DFT results

Ga1 Li1 O4 Zn2 (Cmcm)
functional: r²SCAN
ρ: 4.80 g/cc
energy relative to competing phases: 26 meV per atom
cohesive energy Ec: 4.24 eV/atom

LiMn2F5 (I41/amd)
functional: r2SCAN+U
ρ: 3.08 g/cc

CsLi3Cd2Se4 (I-4m2)
functional: r²SCAN
ρ: 4.47 g/cc
energy relative to competing phases: 16 meV per atom
cohesive energy Ec: 2.96 eV/atom

Al1 Si1 Te4 Tl1 (I222)
functional: r2SCAN+rVV10
ρ: 5.40 g/cc
energy relative to competing phases: 1 meV per atom
cohesive energy Ec: 3.34 eV/atom